formula	symmetry	system	functional	result
In5Ga2As2Sb5	R3m, rhombohedral	under 1 GPa pressure	r2SCAN	computed band gap E_g 0.00 eV
ordered Hf0.5Ti0.5O2	P-42_1m, tetragonal	+1.6% biaxial strain parallel to (001)	PET-MAD-S 1.6 (machine-learned potential)	atomic volume 11.7 A^3/atom
TiV3Co8	P-4m2, tetragonal	-	PBEsol	electronic DOS in a window of about ±0.4 eV centered on the Fermi energy 1.632 states/eV per atom; spin polarization near the Fermi level -7.51 %; max. atomic spin moment m_s 0.604 μB
K5CuO2Te	P4/mmm	-	PBEsol	atomic volume 28.2 A^3/atom